compound & symmetry & case & functional & result \\
\hline
Pt2CuGa3 & R-3c & neutral vacant Pt site, 24-site supercell & MGGAC & D(E) averaged from about 0.4 eV below to about 0.4 eV above EF 0.365 states/eV per atom \\
SnSSe & - & nanosheet & HSE06 hybrid DFT & ionization potential (IP) 6.74 eV \\